First-principles data

When V3S4 (#176) is calculated with vdW-DF, the near-Fermi-level density of states (DOS, window half-width ≈ 0.4 eV) is 0.584 states/eV per atom.
When Ru4Rh (#194) is calculated with DFT-PBE, the near-Fermi-level density of states (DOS, window half-width ≈ 0.4 eV) is 0.981 states/eV per atom.
We ran DFT-r2SCAN on MoN (#194) and found that its near-Fermi-level density of states (DOS, window half-width ≈ 0.4 eV) is 0.394 states/eV per atom.
When a sheet of HfSn2Te5Se is calculated with DFT-r2SCAN, the near-Fermi-level density of states (DOS, window half-width ≈ 0.4 eV) is 0.309 states/eV per atom.
When Sn on the Ti site in δ-TiH2 (#225) (1 in 16) is calculated with revTPSS, the near-Fermi-level density of states (DOS, window half-width ≈ 0.4 eV) is 0.485 states/eV per atom.
We ran DFT-PBE on a neutral O interstitial in ordered Hf0.25Ti0.75N (#221) (32-atom cell) and found that its near-Fermi-level density of states (DOS, window half-width ≈ 0.4 eV) is 0.415 states/eV per atom.
We ran DFT-PBE on Sb on the Sn site in MgCu4Sn (#216) (1 in 4) and found that its near-Fermi-level density of states (DOS, window half-width ≈ 0.4 eV) is 0.184 states/eV per atom.
When Fe9CoPt2 (#10) is calculated with DFT-r2SCAN, the near-Fermi-level density of states (DOS, window half-width ≈ 0.4 eV) is 0.533 states/eV per atom, the spin polarization ratio near the Fermi energy is -50.18 % and the highest spin moment of any atom is 3.105 Bohr magnetons.
When Sb on the Nb site in WNbO4 (#187) (1 in 4) is calculated with DFT-r2SCAN, the near-Fermi-level density of states (DOS, window half-width ≈ 0.4 eV) is 0.255 states/eV per atom.
When a sheet of HfTaS2Se2 is calculated with RPBE (remark: doubtful), the near-Fermi-level density of states (DOS, window half-width ≈ 0.4 eV) is 0.364 states/eV per atom.
We ran DFT-r2SCAN on W3Ge2Si4 (#42) and found that its near-Fermi-level density of states (DOS, window half-width ≈ 0.4 eV) is 0.129 states/eV per atom.
We ran DFT-PBE on a neutral vacancy on the In sublattice (4-fold site) in CuIn5O8 (#216) (28-atom cell) (remark: doubtful) and found that its near-Fermi-level density of states (DOS, window half-width ≈ 0.4 eV) is 0.513 states/eV per atom.
We ran DFT-PBEsol on a neutral vacancy on the N sublattice in rock salt TiN (#225) (32-atom cell) (remark: doubtful: the k-mesh, or the interpolation on it, may be too coarse) and found that its near-Fermi-level density of states (DOS, window half-width ≈ 0.4 eV) is 0.408 states/eV per atom.
When a neutral S-on-W antisite defect (site 2 of 2) in VW2NbS8 (#156) (36-atom cell) is calculated with PBE+D3(BJ), the near-Fermi-level density of states (DOS, window half-width ≈ 0.4 eV) is 0.379 states/eV per atom, the spin polarization ratio near the Fermi energy is -9.32 %, the net spin magnetic moment per cell is 2.454 Bohr magnetons and the highest spin moment of any atom is 0.768 Bohr magnetons.
When a neutral vacancy on the Hf sublattice in ordered Hf0.5Zr0.5N (#123) (under +1% of biaxial strain in the (001) plane, 32-atom cell) is calculated with DFT-PBE, the near-Fermi-level density of states (DOS, window half-width ≈ 0.4 eV) is 0.301 states/eV per atom.
When Al substituting for Ni (site 2 of 2) in IrPtNi2Si4 (Pm) (1 in 8) is calculated with DFT (LDA), the near-Fermi-level density of states (DOS, window half-width ≈ 0.4 eV) is 0.302 states/eV per atom.